formula; space group; system; method; remark; result
orthorhombic PPt8Sr2(160) slab; #38; -; r2SCAN; -; surface energy σ 1.4 J m⁻²
rhombohedral NY2; #166; -; r2SCAN; -; magnetic moment 0.0 μ_B/atom
orthorhombic gallium vanadate (GaVO4); #63; temperature: 300; r2SCAN+U; -; r²SCAN+U Boltzmann transport lattice thermal conductivity κ_lat along [001] at 300 K 11.05 W/(m·K)
AgCd2InSe4; I-42m; -; HSE06 with independent particles; -; "electronic contribution to the relative permittivity from HSE06 bands at the independent-particle level 6.19; HSE06 absorption coefficient at 248 nm 49.67 per μm"
rhombohedral Ge4Ni6Sc; #166; -; r2SCAN; the magnetic order is undecided; "maximum local magnetic moment 0.14 Bohr magnetons; magnetization 0.08 T; magnitude of the spin polarization at the Fermi level 6 %; energy gain of the FM state over the most stable alternative spin configuration 0.0 meV per magnetic atom"
monoclinic As5SSc6; #12; -; r2SCAN; -; "λ⟨ω²⟩ (r2SCAN) 105 meV²; r2SCAN logarithmically averaged phonon energy ħω_log 25.4 meV"
tetragonal Ni9Re7(111) slab; #139; -; r2SCAN; -; workfunction 5.2 eV
tetragonal As4Mg2SiSn; #82; -; r2SCAN+rVV10; -; "largest principal value of the r2SCAN BTE lattice thermal conductivity tensor at 300 K 13.38 W/(m·K); κL enhancement of the isotopically pure crystal over natural abundance at 300 K in r2SCAN with van der Waals interactions 1.96 %"
orthorhombic MoO4W; #65; -; Boltzmann equation in r2SCAN+U; without scattering by spins; "ratio of maximum to minimum directional lattice thermal conductivity at 300 K from the Boltzmann transport equation with r2SCAN+U 2.58; κ_lat along the lowest-conductivity axis (T = 300 K, BTE, r²SCAN+U) 25.72 W/(m·K); orientation-averaged phonon thermal conductivity at T = 300 K from r²SCAN+U Boltzmann transport calculations 39.87 W/(m·K)"
tetragonal GeNY3; #127; -; PBEsol; -; atomic volume 20 Å3/atom
monoclinic CsInS2; #15; -; HSE06; -; computed Eg 3.3 eV
tetragonal La4SbTe7; #115; -; PBEsol; -; atomic volume 30 Å3/atom
Cs2PbO2; P-1; -; r2SCANh; -; εs 9
tetragonal Nb7O9Sr; #123; -; isotropic Eliashberg theory in r2SCAN; -; isotropic Eliashberg Tc (r2SCAN) 0.1 K
cubic CdS4Zn3; #215; -; AMSET without the carriers' screening of phonons (r2SCAN's bands fitted to HSE06's, with spin-orbit coupling); -; "AMSET-calculated hole mobility μh at 900 K 6 cm²/(V s); maximum p-type power factor at 900 K from AMSET 22.7 μW/(cm K²); p-type Seebeck coefficient S (10¹⁹ cm⁻³, 900 K, AMSET) 552 uV/K; ZT_max (p-type, T = 900 K, κph assumed) 1.04; hole mobility μh at 900 K along the second-highest-mobility axis (AMSET) 6 cm²/(V s); inverse hole lifetime due to polar phonons in the impurity-free crystal at 900 K 311.7 per ps"
Sr3GeO5; I4cm; -; G0W0 from r2SCAN; -; computed Eg^dir (G0W0, no excitonic effects) 5.36 eV